[DFT (LDA)] NiAs-type MoN (P63/mmc): net magnetization = 0.00 Bohr magnetons per atom
[DFT-PBE] Pb2SiO4 (Cc): net magnetization = 0.00 Bohr magnetons per atom
[DFT-r2SCAN] Li2SiN2 (P-3m1): net magnetization = 0.00 Bohr magnetons per atom
[DFT-r2SCAN] Li4In (C2/m): net magnetization = 0.00 Bohr magnetons per atom
[DFT-r2SCAN] ThPd2Ga (Pnma): net magnetization = 0.00 Bohr magnetons per atom
[DFT-HSE06] NaLaTa2O7 (I-4m2): net magnetization = 0.00 Bohr magnetons per atom
[r2SCAN+rVV10] CsRb2Au2Br (Cmcm): net magnetization = 0.00 Bohr magnetons per atom
[HSE06+D3] BiAsS3 (R3c): net magnetization = 0.00 Bohr magnetons per atom